Computed values

bare GaN(101̄0), band of the antisymmetric Ga-N stretch of N bonded to three Ga and Hf (mixed with the skeletal bend at Ga bonded to four N; the 3rd highest in wavenumber of 3 such; 3 modes per cell) at the reacting site after the step Hf(NMe2)4 → Hf(NMe2)3* + NMe2*, 1.0 nm² cell; rev-vdW-DF2 (remark: the product may have lower forms); harmonic wavenumber (intensity-weighted mean) 479 cm-1
InP, C–Si defect pair (C_P–Si_In), charge 0, C3v symmetry, local vibrational mode: the 4th highest of 6 found about its light atoms; r2SCAN meta-GGA (remark: further local modes may be missing; may lie within the host's longitudinal optical band); harmonic wavenumber 361 cm-1; harmonic wavenumber (¹³C in place of ¹²C at the defect's C) 360 cm-1; harmonic wavenumber (³⁰Si in place of ²⁸Si at the defect's Si) 357 cm-1
clean Si(001)-2×1, band of the antisymmetric Ge-H stretch of GeH2 bonded to two Ge (one mode per cell) at the reacting site after the step Ge2H6(g) → Ge2H5* + H* (at neighbouring atoms of two dimers in one row (bare Si and bare Ge)), 2.4 nm² cell; DFT (PBEsol) (remark: the product may have lower forms); harmonic wavenumber 2087 cm-1
ZnSe, N–vacancy defect pair (N_Se–Va_Zn), charge -2, C3v symmetry, local vibrational mode: the 2nd highest of 2; r2SCAN meta-GGA; harmonic wavenumber 315 cm-1; harmonic wavenumber (64-site cell, one k-point) 325 cm-1; harmonic wavenumber (¹⁵N in place of ¹⁴N at the defect's N) 306 cm-1
clean Rh(111), band of the in-plane vibration of H bonded to three Rh (the higher in wavenumber of 2 such; one mode per cell) at the reacting site before the step Cl* + H* → HCl (earlier: HCl dissociates at a bond to H), 1.0 nm² cell; r²SCAN+rVV10 (remark: such values missed their lab check in r2SCAN+rVV10); harmonic wavenumber 804 cm-1; harmonic wavenumber with D in place of H 569 cm-1
(101) surface of α-cristobalite SiO₂ with 4.9 Q³ silanols/nm², band of the O-C stretch of CH3 bonded to O (the higher in wavenumber of 2 such; 2 modes per cell) at the reacting site after the step Hf-O-H* + Ti(OMe)4 → Hf-O-Ti(OMe)3* + MeOH (earlier: HfCl4 binds at O-H and loses Cl as HCl, then H2O replaces the grafted group's Cl with OH, releasing HCl (three times)), 1.6 nm² cell; rev-vdW-DF2 (remark: such values missed their lab check in r2SCAN+rVV10; the product may have lower forms); harmonic wavenumber (intensity-weighted mean) 1126 cm-1
AlN(101̄0) surface with each top-layer Al capped by one NH₂ and each top-layer N by one H, band of the rock of NH2 bonded to Al and Hf (one mode per cell) at the reacting site after the step N-H* + HfCl4 → N-HfCl3* + HCl, 0.9 nm² cell; DFT (PBEsol) (remark: the product may have lower forms; less sure, as it couples to atoms that were held); harmonic wavenumber 566 cm-1
α-Al₂O₃ (R3̄c, #167), C–La defect pair (C_Al–La_Al), charge +1, C1 symmetry, local vibrational mode: the 3rd highest of 3, mostly of atoms other than the defect's C; r2SCAN meta-GGA (remark: its lab check passed, but had no case like this); harmonic wavenumber 1058 cm-1
a-InGaZnO₄ with 6.9 surface OH sites per nm², band of the bend of OH bonded to Ga (one mode per cell) at the reacting site after the step O-SnMe3* + H2O → O-SnMe2(OH)* + CH4 (earlier: SnMe4 binds at O-H and loses Me as CH4), 1.2 nm² cell; DFT (PBEsol) (remark: such values missed their lab check in r2SCAN+rVV10; one small patch, and a learned potential made the glass; another conformer than in r2SCAN+rVV10; the product may have lower forms); harmonic wavenumber 1058 cm-1
cubic Sc₂O₃, F–H defect pair (F_O–Hᵢ), charge -1, C1 symmetry, local vibrational mode: the 3rd highest of 3; RPBE at r²SCAN's lattice; harmonic wavenumber (80-site cell, one k-point) 891 cm-1
H-terminated Ge(110) (apart from the reaction site), band of the Ge-P stretch of PH2 bonded to Ge (one mode per cell) at the reacting site after the step PH3(g) → PH2* + H* (at two bonded surface atoms (bare Ge and bare Ge)), 1.4 nm² cell; r²SCAN+rVV10 (remark: the product may have lower forms); harmonic wavenumber 338 cm-1; harmonic wavenumber with D in place of H 330 cm-1
amorphous Si₃N₄ with surface NH₂ (4.3 nm⁻²) and NH (4.3 nm⁻²), band of the symmetric N-H stretch of NH2 bonded to Si (the lower in wavenumber of 2 such; one mode per cell) at the reacting site after the step N-H* + SiMe3(NMe2) → N-SiMe3* + HNMe2, 1.2 nm² cell; r²SCAN+rVV10 (remark: such values missed their lab check in r2SCAN+rVV10; one small patch, and a learned potential made the glass; the product may have lower forms); harmonic wavenumber 3463 cm-1; anharmonic wavenumber (Morse estimate) 3304 cm-1; harmonic wavenumber with D in place of H 2505 cm-1
monoclinic ZrO2 (P21/c), Ge on Zr's site next to Si on Zr's site, charge 0, C1 symmetry, local vibrational mode: the 2nd highest of 2, mainly a stretch of O-Si; HSE06 at r²SCAN's lattice (remark: its lab check passed, but had no case like this); harmonic wavenumber 880 cm-1
hydroxylated m-HfO₂(1̄11) (2.3 terminal OH and 2.3 μ-OH per nm²), gain peak (mostly the symmetric stretch of H bonded to Hf and Si) in the infrared difference spectrum (after less before, reacting groups only, field normal to the surface, 20 cm-1 line width) of the step O-H* + SiH3(NSi2H6) → O-SiH3* + disilazane, 1.3 nm² cell; r²SCAN+rVV10 (remark: such values missed their lab check in r2SCAN+rVV10; the product may have lower forms); harmonic wavenumber 1324 cm-1
clean Mo(110), band of the symmetric Ru-C stretch of CH2 bonded to C and Ru (one mode per cell) at the reacting site after the step Ru(dmbd)(CO)3 → Ru(dmbd)(CO)2* + CO* (dmbd = 2,3-dimethylbutadiene), 1.1 nm² cell; r²SCAN+rVV10 (remark: such values missed their lab check in r2SCAN+rVV10; the product may have lower forms); harmonic wavenumber 386 cm-1
ZrHfO₄ (Pc, #7), N–Y defect pair (N_O–Y_Zr), polar orthorhombic phase, Hf and Zr in alternate (001) planes, charge +2, at a 3-fold site of O, C1 symmetry, local vibrational mode: the only one; HSE06 at r²SCAN's lattice (remark: its lab check passed, but had no case like this; the structure may be metastable in r2SCAN); harmonic wavenumber 998 cm-1